Calculated properties

Crystal & Space group & Case & Functional & Remark & Result \\
\hline
(101)-oriented alpha-cristobalite SiO2 with 4.9 Q3 Si-OH surface sites per nm² & - & band of the skeletal bend at CH bonded to two C and Ru (mixed with the antisymmetric Ru-C stretch of CH bonded to two C and Ru; the lower in wavenumber of 2 such; 2 modes per cell) at the reacting site after the step O-H* + RuCp2 → O-Ru(C5H5)* + CpH, cell area 1.6 nm² & PBEsol & such values missed their lab check in r2SCAN+rVV10; the product may have lower forms & harmonic freq. (intensity-weighted avg.) 567 1/cm \\
otherwise H-terminated Si(001)-2×1 & - & band of the symmetric Si-H stretch of SiH3 bonded to Ge (2 modes per cell) at the reacting site after the step Si2H6(g) → SiH3* + SiH3* (at the two atoms of one dimer (bare Ge and bare Ge)), cell area 2.4 nm² & r2SCAN+rVV10 & the product may have lower forms & harmonic freq. (intensity-weighted avg.) 2201 1/cm; anharmonic frequency (Morse estimate) 2124 1/cm; harmonic frequency with H replaced by D 1566 1/cm \\
hydroxylated α-Al2O3(0001) surface with 15.3 bridging OH groups per nm² & - & band of the rock of CH3 bonded to Si (the 2nd highest in wavenumber of 3 such; 2 modes per cell) at the reacting site after the step O-H* + SiMe3(NMe2) → O-SiMe3* + HNMe2, cell area 1.4 nm² & PBEsol & such values missed their lab check in r2SCAN+rVV10; the product may have lower forms & harmonic freq. (intensity-weighted avg.) 725 1/cm \\
beta-Si3N4 & P63/m, hexagonal & Ti replacing Si paired with B replacing Si, charge -1, Cs symmetry, local vibrational mode: the 2nd highest of 3, in a phonon gap & r2SCAN & its lab check passed, but had no case like this & vibrational frequency in the harmonic approximation 791 1/cm; harmonic wavenumber ν̃ after ¹¹B → ¹⁰B isotope substitution of the defect boron atom 800 1/cm \\
hydroxylated monoclinic HfO2(-111), with 2.3 terminal OH and 2.3 bridging OH per nm² & - & band of the antisymmetric Hf-O stretch of O bonded to four Hf (mixed with the skeletal bend at Hf bonded to two Cl and three O; skeletal bend at Hf bonded to six O; one mode per cell) at the reacting site before the step (O)2HfCl2* + H2O → (O)2HfCl(OH)* + HCl (earlier: HfCl4 binds at O-H and loses Cl as HCl, then the grafted group loses Cl as HCl to another O-H), 1.3 nm² cell & PBEsol & such values missed their lab check in r2SCAN+rVV10; less sure, as it couples to atoms that were held & vibrational frequency in the harmonic approximation 550 1/cm \\